tetragonal YPt2Cu2 in I4/mmm, (100) surface plane, slab thickness = 5.6 Å by mTASK (remark: doubtful) → work function 3.15 eV
WTi3Mo2C6 in C2/m, (100) surface, 4.6 Å film by DFT-HSE06 → work function 4.10 eV
Zr2SbP in P63/mmc, (11-20) surface, 3.8 Å film by DFT-PBEsol → work function 4.60 eV
orthorhombic ScHfAg in Pnma, (001) surface plane, slab thickness = 12.0 Å by DFT-PBEsol → work function 3.81 eV
cubic CrMn2Si in Fm-3m, (110) surface plane, slab thickness = 3.9 Å by DFT-PBEsol (remark: doubtful) → work function 4.80 eV
hexagonal ZrCu3 in P6_3/mmc, (10-10) surface plane, slab thickness = 9.7 Å by DFT-PBEsol → work function 3.80 eV
trigonal Ba2MgSn6 in P-3m1, (10-10) surface plane, slab thickness = 6.0 Å by DFT-PBEsol → work function 3.27 eV
tetragonal Y3Au2Ga in P4/mmm, (110) surface plane, slab thickness = 5.0 Å by DFT-r2SCAN → work function 3.38 eV
Mo6Cr7 in R-3m, (10-11) surface, 4.1 Å film by DFT-PBEsol (remark: doubtful) → work function 4.31 eV
ScNiP in Pnma, (100) surface, 9.4 Å film by DFT (LDA) → work function 4.44 eV
Zr2S3Se, substitutional P on the S site (PS) (site 1 of 3) in a sheet, on 1 of 18 sublattice sites by DFT-r2SCAN → work function 6.59 eV
HfTi2VSe8, substitutional P on the Se site (P_Se) (next to 1 Hf and 2 Ti) in a sheet, on 1 of 16 sublattice sites by DFT-r2SCAN → work function 5.83 eV
monoclinic Zr2TiSe3Te3 in Cm, nanosheet, layer count 2 by HSE06+D3(BJ) → work function 4.98 eV
hexagonal CuTiGe in P6_3mc, (11-20) surface plane, slab thickness = 8.1 Å by r2SCAN+SOC → work function 4.52 eV
tetragonal CaScSb in I4/mmm, (100) surface plane, slab thickness = 8.9 Å by DFT (LDA) → work function 3.44 eV
perovskite GdTiO3, (100) surface plane, slab thickness = 11.2 Å by DFT-r2SCAN (remark: doubtful) → work function 3.16 eV
BaSrCu2Si2 in P-3m1, (11-20) surface, 8.2 Å film by DFT (LDA) → work function 2.84 eV
HfNb2TiO8 in Imm2, (100) surface, 10.1 Å film by r2SCAN+rVV10 (remark: doubtful: a label or description may not fit the structure that was computed) → work function 3.91 eV
Hf4CuGa in P4/mcc, (101) surface, 8.1 Å film by optB88-vdW → work function 3.88 eV
orthorhombic Co5Cu2 in Immm, (100) surface plane, slab thickness = 3.7 Å by AM05 → work function 4.09 eV
hexagonal Sc8Te in P-62m, (10-10) surface plane, slab thickness = 21.7 Å by DFT-r2SCAN → work function 3.38 eV
tetragonal Hf4TiC5 in I4/m, (100) surface plane, slab thickness = 7.2 Å by DFT-HSE06 → work function 3.74 eV
tetragonal In4SbSe3 in I4/mmm, (100) surface plane, slab thickness = 11.8 Å by r2SCAN-L → work function 4.21 eV
orthorhombic In6AsSb5 in Amm2, (010) surface plane, slab thickness = 8.9 Å by EV93 → work function 3.82 eV
Rh3CuZn2 in Cmmm, (010) surface, 6.3 Å film by DFT-HSE06 → work function 4.86 eV
monoclinic Au5Zn2 in C2/c, (001) surface plane, slab thickness = 3.7 Å by DFT-r2SCAN → work function 4.55 eV
tetragonal HfPd2Cu in I4/mmm, (100) surface plane, slab thickness = 7.9 Å by r2SCAN+SOC → work function 4.29 eV
hafnium(III) nitride, film, in (11-20) orientation,, about 8 Å thick, with titanium in place of the outermost hafnium by HSE12 → work function 3.30 eV
tetragonal SrZn2GeSi in I4mm, (100) surface plane, slab thickness = 6.5 Å by r2SCAN+SOC → work function 3.83 eV
monoclinic Sc5MoN6 in C2/m, (010) surface plane, slab thickness = 9.3 Å by DFT-r2SCAN → work function 2.47 eV
Ag2Cu7 in P-31m, (11-20) surface, 6.8 Å film by DFT-r2SCAN → work function 4.47 eV
hexagonal BeHfSi in P6_3/mmc, (11-20) surface plane, slab thickness = 3.7 Å by DFT-r2SCAN → work function 4.34 eV